First-principles data

RuSeTe in Pmn2₁, (100) slab, 7.9 Å thin film | r²SCAN (remark: doubtful: it includes the strain energy of another functional's geometry) | surface energy: 1.16 J/m²